amorphous SiO2 with 4.1 OH per nm², reaction O-H* + MoOCl4 → O-MoOCl3* + HCl at a full inhibitor layer of ethanol (bound by EtOH + OH* → C2H5O* + H2O; 3.4 per nm²), 1.45 nm² cell, gas at 10 Pa | transition-state theory on r2SCAN+rVV10 (remark: not checked against measurements; one patch of a glass that a learned potential made; the slab has a lower form; with estimated vibrations) | lg(A/s⁻¹) for the forward reaction of the adsorbed reactant, T = 400 °C: 11.7 | log10 of the forward rate constant from the adsorbed state (s⁻¹) at 400 °C: -1.1
bare W(110), reaction [C2H5O]* + Hf(NMe2)4 → NMe2* + [C2H5O]Hf(NMe2)3 (Hf(NMe2)4 = tetrakis(dimethylamido)hafnium) at a full inhibitor layer of ethanol (bound by EtOH → C2H5O* + ½ H2; 6.7 per nm²), less one molecule per cell,, 1.48 nm² cell, gas at 10 Pa | transition-state theory on r2SCAN+rVV10 (remark: not checked against measurements; from a constrained structure, not a true saddle; the reference layer relaxed to a lower form; with estimated vibrations) | lg(A/s⁻¹) for the forward reaction of the adsorbed reactant, T = 250 °C: 8.5 | log10 of the forward rate constant from the adsorbed state (s⁻¹) at 250 °C: -21.7
a-Al₂O₃ with a surface OH coverage of 7.2 per nm², reaction [C5H7O2]* + WCl5 → Cl* + [C5H7O2]WCl4* at a full inhibitor layer of acetylacetone (enol) (bound by Hacac + OH* → C5H7O2* + H2O; 3.6 per nm²), less one molecule per cell,, 10 Pa gas pressure, 1.11 nm² cell | transition-state theory on r2SCAN+rVV10 (remark: not checked against measurements; a surface atom is drawn up, over an unknown barrier; from a constrained structure, not a true saddle; one patch of a glass that a learned potential made; the slab has a lower form; with estimated vibrations) | lg(A/s⁻¹) for the forward reaction of the adsorbed reactant, T = 400 °C: 13.2 | log10 of the forward rate constant from the adsorbed state (s⁻¹) at 400 °C: 9.8
a-Ta₂O₅ with a surface OH coverage of 4.7 per nm², reaction [C4H9S]* + Ru(EtCp)2 → EtCp* + [C4H9S]Ru(EtCp) (Ru(EtCp)2 = bis(ethylcyclopentadienyl)ruthenium) at a full inhibitor layer of butanethiol (bound by BuSH + OH* → C4H9S* + H2O; 3.1 per nm²), less one molecule per cell,, 10 Pa gas pressure, 1.27 nm² cell | transition-state theory on r2SCAN+rVV10 (remark: not checked against measurements; from a constrained structure, not a true saddle; one patch of a glass that a learned potential made; the products lie above the transition state; the slab has a lower form; with estimated vibrations) | lg(A/s⁻¹) for the forward reaction of the adsorbed reactant, T = 250 °C: 12.0 | log10 of the forward rate constant from the adsorbed state (s⁻¹) at 250 °C: -10.7